{"formula": "TiSi3O8", "sg": "P3m1, No. 156", "xc": "r2SCAN", "remark": "doubtful: it includes the strain energy of another functional's geometry", "formation energy per atom [eV/atom]": -3.05}
{"formula": "tellurium (Te)", "sg": "C2, No. 5", "case": "biaxially strained by +1.5% in the (11-20) plane", "xc": "PBE+D3(BJ)", "a-axis length [Å]": 7.569, "b lattice parameter [Å]": 4.276, "unit cell dimension c [Å]": 6.050}
{"formula": "CoNi3Si8", "sg": "Cmmm, No. 65", "case": "neutral native Si interstitial, supercell size: 24 atoms", "xc": "PBE", "DOS near EF (about ±0.4 eV) [states/eV per atom]": 0.292}
{"formula": "CdI2-type hafnium(IV) sulfide", "case": "neutral H interstitial, sulfur-rich, 27 atoms/cell", "xc": "PBE+D3(BJ)", "defect formation enthalpy ΔHf [eV]": 0.76}